Calculated properties

Formula; System; Method; Wiberg bond index between Mo and the ligand's sulphuryl O; Wiberg bond order between Mo and the oxo ligand; Mo–OH Wiberg bond index; WBI_min(Mo–OH2); Maximum molybdenum–water bond order (Wiberg)
[MoO(SO4)(OH)(H2O)3] in water; "distorted octahedral, doublet, ligand bound by 1 sulfuryl O; ligand, in any protonation state: sulfate"; ωB97M-V/SMD//B3LYP-D4 with no outer waters; 0.62; 1.96; 0.88; 0.21; 0.35